Simulation summary

Compound, Symmetry, Case, Method, Remark, Result
CuCo2As2O8, P-1, "(001)-oriented surface, d_slab = 6.2 Å", PBEsol, -, surface energy 0.26 J/m²
LaF2I, R-3m, "neutral F vacancy (V_F) (6-fold site), 32-atom supercell", PBE0-1/3, doubtful, computed widest gap near the Fermi level 2.767 eV